DFT results

Compound & Case & Theory & Remark & Areal density of contacts from the film's O to the electrode's Ti [per nm²] & Shortest length of contacts from the film's O to the electrode's Ti [Å] & Mean length of contacts from the film's O to the electrode's Ti [Å] & Areal density of contacts from the film's Hf to the electrode's Ti [per nm²] & Shortest length of contacts from the film's Hf to the electrode's Ti [Å] & Mean length of contacts from the film's Hf to the electrode's Ti [Å] \\
\hline
short-circuited TiN(111)/Pca2_1-Hf$_{0.5}$Zr$_{0.5}$O$_2$(001)/TiN(111) heterostructure with each electrode terminated by its Ti plane & 8 cation planes thick, ordered alloy, rock-salt TiN strained to fit the film, abrupt single-domain model, polarization counted from cubic fluorite, with W in place of the metal of the electrode's first plane at its top interface, polarized away from the top interface, at the interface that the polarization points toward & r²SCAN+rVV10 & not checked against measurements; the film became distorted at an interface; the film reconstructed here & 22.7 & 2.09 & 2.18 & 12.6 & 2.87 & 3.28 \\